First-principles data

La2Mo2N5 (space group P4/mmm) / r²SCAN / 2p-projected electron count per N site in the occupied bands: 4.0 / normalized first moment of the occupied N 2p projected density of states about E_F: -3.97 eV